## La3LuO6 in P3m1
r2SCAN+D3(BJ) results
volume: 15.3 Å³/atom